Mo native oxide (a-MoO₃ model, OH density 4.1 nm⁻²) versus a-SiO₂ (OH density 4.1 nm⁻²), initial uptake of MoCl5 after the inhibitor trimethoxy(propyl)silane (100 Pa; a full layer wherever it stays), precursor at 10 Pa; transition-state theory on r2SCAN+rVV10 (no better than guessing on published processes) (remark: this method missed its lab check on sticking probabilities; first steps on ideal surfaces, not a film's selectivity; one patch of a glass that a learned potential made; the limits are for a further step that takes 1 s or no time; the slab has a lower form; this approach missed its lab check on selectivity; uptake on SiO2 may be too low; uptake on oxidised Mo is rough); lower bound of log10 of the oxidized-Mo-to-SiO₂ uptake-rate ratio at 250 °C -1.7; lower bound of log10 of the oxidized-Mo-to-SiO₂ uptake-rate ratio at 400 °C -1.3; lower bound of log10 of the oxidized-Mo-to-SiO₂ uptake-rate ratio at 550 °C -1.0; upper limit of log10 of the uptake rate on oxidised Mo over that on SiO₂ at 250 °C 1.0; upper limit of log10 of the uptake rate on oxidised Mo over that on SiO₂ at 400 °C 1.5; upper limit of log10 of the uptake rate on oxidised Mo over that on SiO₂ at 550 °C 1.5